First-principles data

We ran r²SCAN+rVV10 on the Ta2W2O11 (001) surface [C2/m, #12] and found that its surface energy is 0.85 J/m².

When the Rb16K15InO8Cl16 (001) surface [Cm, #8] is calculated with r²SCAN+rVV10, the surface energy is 0.27 J/m².

When Ni4GaP [Pmc21, #26] is calculated with DFT (r2SCAN), the density is 8.16 g/cm³, the energy above competing phases is 53 meV/atom, the cohesive energy is 4.55 eV/atom and the states at Fermi level is 0.29 per eV per atom.

When BiCuS2 [P3m1, #156] is calculated with DFT (r2SCAN), the binding energy of a hydrogen-like donor is 1.1 meV, the orbital radius of a hydrogen-like donor is 110.6 Å and the static permittivity that screens a point charge is 66.4.

When AcAl2 [I41/amd, #141] is calculated with DFT (r2SCAN), the volume is 27.9 Å³ per atom.

When CsHf5Zr2N8 [R-3m, #166] is calculated with DFT (r2SCAN), the volume is 13.1 Å³ per atom.

We ran r²SCAN+rVV10 on K2Ba5F12 [R-3m, #166] and found that its density is 4.32 g/cm³, its energy above competing phases is 25 meV/atom and its cohesive energy is 5.18 eV/atom.

We ran DD-r²SCANH with spin-orbit coupling on ZnGaSbTe [Pmm2] and found that its excess of the least direct gap over the band gap by DD-r2SCANH is 0.07 eV.